the gas-phase reaction BH2(OMe) → BH(OMe) + H; CCSD(T)//PBE0-D3(BJ) (remark: not checked against measurements); bond dissociation enthalpy (BDE) at 298 K 435.6 kJ/mol
gas-phase reaction SbCl2(NEtMe) → SbCl2 + NEtMe; r2SCAN-D4//PBE0-D3(BJ) (remark: not checked against measurements); bond dissociation enthalpy (BDE) at 298 K 212.2 kJ/mol
gas-phase reaction BiMe2(OiPr) → BiMe2 + OiPr; PBE0-D3(BJ) (remark: not checked against measurements); bond dissociation enthalpy (BDE) at 298 K 244.2 kJ/mol; reaction entropy change at 298 K, 1 bar 174 J/(mol K)
gas-phase reaction GeMe3I → GeMe3 + I; PBE0-D3(BJ); bond dissociation enthalpy (BDE) at 298 K 305.9 kJ/mol; reaction entropy change at 298 K, 1 bar 136 J/(mol K)
the gas-phase reaction SiHBr3 → SiBr3 + H; r2SCAN-D4//PBE0-D3(BJ); bond dissociation enthalpy (BDE) at 298 K 347.3 kJ/mol
gas-phase reaction NbCl → Nb + Cl; ωB97M(2)//PBE0-D3(BJ) (remark: not checked against measurements; spin-orbit coupling is treated only roughly); bond dissociation enthalpy (BDE) at 298 K 439.0 kJ/mol
the gas-phase reaction LaCl2(OSiMe3) → LaCl2 + OSiMe3; ωB97M(2)//PBE0-D3(BJ) (remark: not checked against measurements); bond dissociation enthalpy (BDE) at 298 K 562.5 kJ/mol
gas-phase reaction Sn(NH2)4 → Sn(NH2)3 + NH2; CCSD(T)//PBE0-D3(BJ) (remark: not checked against measurements); bond dissociation enthalpy (BDE) at 298 K 310.2 kJ/mol
gas-phase reaction Mg(NMe2)2 → Mg(NMe2) + NMe2; PBE0-D3(BJ) (remark: not checked against measurements); bond dissociation enthalpy (BDE) at 298 K 256.9 kJ/mol; reaction entropy change at 298 K, 1 bar 180 J/(mol K)
the gas-phase reaction CuCp(CNMe) → CuCp + CNMe, CNMe: methyl isocyanide; ωB97M(2)//PBE0-D3(BJ) (remark: this method missed its lab check); bond dissociation enthalpy (BDE) at 298 K 243.2 kJ/mol
the gas-phase reaction PCl2 → PCl + Cl; ωB97M-V//PBE0-D3(BJ); bond dissociation enthalpy (BDE) at 298 K 331.9 kJ/mol; reaction free energy at 298 K and 1 bar 298 kJ/mol; reaction free energy at 500 K and 1 bar 274 kJ/mol; reaction free energy at 700 K and 1 bar 251 kJ/mol
gas-phase reaction ZnMe(OCH2CF3) → ZnMe + OCH2CF3; ωB97M-V//PBE0-D3(BJ) (remark: not checked against measurements); bond dissociation enthalpy (BDE) at 298 K 387.1 kJ/mol; reaction free energy at 298 K and 1 bar 341 kJ/mol; reaction free energy at 500 K and 1 bar 306 kJ/mol; reaction free energy at 700 K and 1 bar 272 kJ/mol